filled skutterudite ThPt4Ge12 by DFT (PBEsol) -> PBEsol orientation-averaged coefficient of linear thermal expansion α at room temperature in the full quasiharmonic approximation 10.3 10⁻⁶/K, degree of compensation of positive thermal expansion by NTE modes at room temperature, calculated with PBEsol 0.0 %
Ti2BC (R-3m) by PBEsol, fully quasi-harmonic -> PBEsol orientation-averaged coefficient of linear thermal expansion α at room temperature in the full quasiharmonic approximation 5.5 10⁻⁶/K
Pd3Cd4Ga (I4/mcm) by DFT (PBEsol) -> PBEsol orientation-averaged coefficient of linear thermal expansion α at room temperature in the full quasiharmonic approximation 18.4 10⁻⁶/K, PBEsol share of the thermal expansion from γ > 0 modes offset by γ < 0 modes at room temperature 0.0 %
Y2Hg3Pb3 (Pmmm) by DFT (PBEsol) -> PBEsol orientation-averaged coefficient of linear thermal expansion α at room temperature in the full quasiharmonic approximation 24.0 10⁻⁶/K, degree of compensation of positive thermal expansion by NTE modes at room temperature, calculated with PBEsol 0.0 %, PBEsol thermal expansion mismatch with 21 × 10⁻⁶/K (average linear coefficient at room temperature) 0.6 10⁻⁶/K
YIr2P2 (P-3m1) by DFT (PBEsol) -> PBEsol orientation-averaged coefficient of linear thermal expansion α at room temperature in the full quasiharmonic approximation 7.7 10⁻⁶/K, degree of compensation of positive thermal expansion by NTE modes at room temperature, calculated with PBEsol 0.0 %, absolute value of the average CLTE at room temperature, calculated with PBEsol 7.4 10⁻⁶/K
PaRh2P2 (P-3m1) by DFT (PBEsol) -> PBEsol orientation-averaged coefficient of linear thermal expansion α at room temperature in the full quasiharmonic approximation 7.0 10⁻⁶/K, degree of compensation of positive thermal expansion by NTE modes at room temperature, calculated with PBEsol 0.0 %, absolute value of the average CLTE at room temperature, calculated with PBEsol 6.8 10⁻⁶/K
alpha-ruthenium tetraphosphide (P2_1/c) by PBEsol, fully quasi-harmonic -> PBEsol orientation-averaged coefficient of linear thermal expansion α at room temperature in the full quasiharmonic approximation 5.4 10⁻⁶/K
Li2NiPb (F-43m) by DFT (PBEsol) -> PBEsol orientation-averaged coefficient of linear thermal expansion α at room temperature in the full quasiharmonic approximation 24.1 10⁻⁶/K, degree of compensation of positive thermal expansion by NTE modes at room temperature, calculated with PBEsol 0.0 %, PBEsol thermal expansion mismatch with 21 × 10⁻⁶/K (average linear coefficient at room temperature) 0.5 10⁻⁶/K
LuCuSi (P63mc) by DFT (PBEsol) -> PBEsol orientation-averaged coefficient of linear thermal expansion α at room temperature in the full quasiharmonic approximation 14.7 10⁻⁶/K, degree of compensation of positive thermal expansion by NTE modes at room temperature, calculated with PBEsol 0.0 %
TaW2 (P-3m1) by PBEsol, fully quasi-harmonic -> PBEsol orientation-averaged coefficient of linear thermal expansion α at room temperature in the full quasiharmonic approximation 5.0 10⁻⁶/K
NaDyPb2 (P4/mmm) by PBEsol, fully quasi-harmonic -> PBEsol orientation-averaged coefficient of linear thermal expansion α at room temperature in the full quasiharmonic approximation 21.8 10⁻⁶/K
Ba2Au3Ge5 (Ibam) by DFT (PBEsol) -> PBEsol orientation-averaged coefficient of linear thermal expansion α at room temperature in the full quasiharmonic approximation 19.3 10⁻⁶/K, degree of compensation of positive thermal expansion by NTE modes at room temperature, calculated with PBEsol 0.0 %, PBEsol thermal expansion mismatch with 21 × 10⁻⁶/K (average linear coefficient at room temperature) 3.9 10⁻⁶/K
TbTl9 (Cmmm) by DFT (PBEsol) -> PBEsol orientation-averaged coefficient of linear thermal expansion α at room temperature in the full quasiharmonic approximation 37.4 10⁻⁶/K, degree of compensation of positive thermal expansion by NTE modes at room temperature, calculated with PBEsol 0.0 %, adiabatic compression heating coefficient at room temperature calculated with PBEsol 16.0 K/GPa
InSnP (P3m1) by PBEsol, fully quasi-harmonic -> PBEsol orientation-averaged coefficient of linear thermal expansion α at room temperature in the full quasiharmonic approximation 5.3 10⁻⁶/K
ErMgGa3 (Imma) by DFT (PBEsol) -> PBEsol orientation-averaged coefficient of linear thermal expansion α at room temperature in the full quasiharmonic approximation 20.5 10⁻⁶/K, PBEsol share of the thermal expansion from γ > 0 modes offset by γ < 0 modes at room temperature 0.0 %, PBEsol thermal expansion mismatch with 21 × 10⁻⁶/K (average linear coefficient at room temperature) 2.5 10⁻⁶/K
PrRhAs (I41md) by DFT (PBEsol) -> PBEsol orientation-averaged coefficient of linear thermal expansion α at room temperature in the full quasiharmonic approximation 9.3 10⁻⁶/K
SrAlSi (P-6m2) by DFT (PBEsol) -> PBEsol orientation-averaged coefficient of linear thermal expansion α at room temperature in the full quasiharmonic approximation 15.0 10⁻⁶/K, degree of compensation of positive thermal expansion by NTE modes at room temperature, calculated with PBEsol 0.0 %
PrRu2B2 (Fddd) by PBEsol, fully quasi-harmonic -> PBEsol orientation-averaged coefficient of linear thermal expansion α at room temperature in the full quasiharmonic approximation 5.1 10⁻⁶/K
LaNi5P3 (Cmcm) by DFT (PBEsol) -> PBEsol orientation-averaged coefficient of linear thermal expansion α at room temperature in the full quasiharmonic approximation 11.1 10⁻⁶/K, degree of compensation of positive thermal expansion by NTE modes at room temperature, calculated with PBEsol 0.0 %
Ti2Sn (P6_3/mmc) by DFT (PBEsol) -> PBEsol orientation-averaged coefficient of linear thermal expansion α at room temperature in the full quasiharmonic approximation 11.5 10⁻⁶/K, degree of compensation of positive thermal expansion by NTE modes at room temperature, calculated with PBEsol 0.0 %
zinc thioaluminate (I-42m) by PBEsol, fully quasi-harmonic -> PBEsol orientation-averaged coefficient of linear thermal expansion α at room temperature in the full quasiharmonic approximation 7.0 10⁻⁶/K
erbium phosphate (Cmcm) by PBEsol, fully quasi-harmonic -> PBEsol orientation-averaged coefficient of linear thermal expansion α at room temperature in the full quasiharmonic approximation 7.9 10⁻⁶/K; vs observed: ErPO4 (zircon, I41/amd): linear thermal expansion coefficient = 6 10⁻⁶/K (293 to 1273 K, dilatometer)
Li4Mg2GaAl (P-4m2) by PBEsol, fully quasi-harmonic -> PBEsol orientation-averaged coefficient of linear thermal expansion α at room temperature in the full quasiharmonic approximation 30.2 10⁻⁶/K
LaIr2Ge2 (P4/nmm) by PBEsol, fully quasi-harmonic -> PBEsol orientation-averaged coefficient of linear thermal expansion α at room temperature in the full quasiharmonic approximation 8.4 10⁻⁶/K
Cu6P2S (I4/mmm) by DFT (PBEsol) -> PBEsol orientation-averaged coefficient of linear thermal expansion α at room temperature in the full quasiharmonic approximation 21.4 10⁻⁶/K, degree of compensation of positive thermal expansion by NTE modes at room temperature, calculated with PBEsol 0.0 %
YCuSi (P63/mmc) by DFT (PBEsol) -> PBEsol orientation-averaged coefficient of linear thermal expansion α at room temperature in the full quasiharmonic approximation 9.2 10⁻⁶/K, degree of compensation of positive thermal expansion by NTE modes at room temperature, calculated with PBEsol 10 %
PaRhSn (F-43m) by DFT (PBEsol) -> PBEsol orientation-averaged coefficient of linear thermal expansion α at room temperature in the full quasiharmonic approximation 9.6 10⁻⁶/K, degree of compensation of positive thermal expansion by NTE modes at room temperature, calculated with PBEsol 0.0 %
Sr2La2Sb3 (I2_13) by DFT (PBEsol) -> PBEsol orientation-averaged coefficient of linear thermal expansion α at room temperature in the full quasiharmonic approximation 14.4 10⁻⁶/K, degree of compensation of positive thermal expansion by NTE modes at room temperature, calculated with PBEsol 0.0 %
rock-salt ScP (Fm-3m) by DFT (PBEsol) -> PBEsol orientation-averaged coefficient of linear thermal expansion α at room temperature in the full quasiharmonic approximation 9.6 10⁻⁶/K, degree of compensation of positive thermal expansion by NTE modes at room temperature, calculated with PBEsol 0.0 %
transjordanite (dinickel phosphide) by DFT (PBEsol) -> PBEsol orientation-averaged coefficient of linear thermal expansion α at room temperature in the full quasiharmonic approximation 15.4 10⁻⁶/K, degree of compensation of positive thermal expansion by NTE modes at room temperature, calculated with PBEsol 0.0 %; vs observed: linear thermal expansion coefficient = 15.05 10⁻⁶/K (300 to 1073 K)
LiRh2P (Fm-3m) by DFT (PBEsol) -> PBEsol orientation-averaged coefficient of linear thermal expansion α at room temperature in the full quasiharmonic approximation 13.0 10⁻⁶/K, degree of compensation of positive thermal expansion by NTE modes at room temperature, calculated with PBEsol 0.0 %
titanium diphosphide (P4/nmm) by PBEsol, fully quasi-harmonic -> PBEsol orientation-averaged coefficient of linear thermal expansion α at room temperature in the full quasiharmonic approximation 10.5 10⁻⁶/K